RPBE predicts that a sulfur-for-antimony substitution in SrCuSb (P6_3/mmc, no. 194) (1 of 8 replaced) (remark: doubtful: it includes the strain energy of another functional's geometry) has a ΔE_sub of 0.13 eV.